Calculated properties

Cu$_{2}$MgSiTeSe$_{3}$ in Cm / r2SCAN meta-GGA / energy above the convex hull 49 meV atom⁻¹ / cohesive energy 3.56 eV atom⁻¹ / crystal density 4.85 g/cc / ΔE$_{f}$ with SOC -0.549 eV atom⁻¹
Tl$_{3}$SbS$_{3}$ in R3m / r2SCAN+rVV10 and r2SCAN (remark: signs depend on the cell's orientation) / piezoelectric charge constant (d$_{15}$) 18.2 pC/N / piezoelectric charge constant (d$_{22}$) -1.6 pC/N / piezoelectric charge constant (d$_{31}$) 0.8 pC/N / piezoelectric charge constant (d$_{33}$) 6.8 pC/N
BiCrAsO$_{6}$ in C2 / r2SCAN+U / averaged Bi self-IFC 133 N/m / averaged Cr self-IFC 457 N/m / averaged As self-IFC 507 N/m / averaged O self-IFC 228 N/m
Mg$_{2}$InCr$_{3}$S$_{8}$ in R$\bar{3}$m / r2SCAN meta-GGA / average vibrational frequency of the magnesium atoms 258 cm-1 / average vibrational frequency of the indium atoms 125 cm-1 / average vibrational frequency of the chromium atoms 230 cm-1 / average vibrational frequency of the sulfur atoms 259 cm-1
Rb2AgInCl6 double perovskite in Fm-3m / r2SCAN+rVV10 (remark: has imaginary modes) / phonon ω$_{min}$ (imaginary modes negative) -44 cm-1 / highest phonon frequency ω$_{max}$ 315 cm-1
MgZnS$_{2}$ in R3m / r2SCAN meta-GGA / vibrational frequency with the highest IR intensity 364 cm-1 / I$_{IR}$ of the strongest band 456 km/mol / total integrated IR intensity 1324 km/mol / maximum polar LO phonon wavenumber 415 cm-1
KMnCl3·2H2O in P-1 / r2SCAN+U / average vibrational frequency of the potassium atoms 97 cm-1 / average vibrational frequency of the manganese atoms 159 cm-1 / average vibrational frequency of the oxygen atoms 380 cm-1 / average vibrational frequency of the hydrogen atoms 1648 cm-1 / average vibrational frequency of the chlorine atoms 141 cm-1
TbNiIn$_{2}$ in Cmcm / r2SCAN meta-GGA / dω_max/dP 3.6 cm-1/GPa / Grüneisen parameter of the highest-frequency mode 1.64 / minimum of −∂ln ω$_{i}$/∂ln V over modes with ω$_{i}$ ≥ 50 cm-1 1.5 / K 89 GPa